rVV10 gives VMoSe4 (space group P-6m2) a lowest q = 0 optical phonon frequency ν_opt (minus sign if imaginary) of 24.97 cm⁻¹.